DFT results

With PET-OMat, on slabs that it relaxed and DFT didn't, we obtain for HfSiSe (space group P4/nmm, No. 129) a mean surface energy of the equilibrium shape, from slabs that a learned potential alone relaxed of 0.14 J/m², a share of the equilibrium shape on its main form of face, from slabs that a learned potential alone relaxed of 92 %, a flatness of the equilibrium shape, from slabs that a learned potential alone relaxed of 24.08, an elongation of the equilibrium shape, from slabs that a learned potential alone relaxed of 1 and a sphericity of the equilibrium shape, from slabs that a learned potential alone relaxed of 0.27.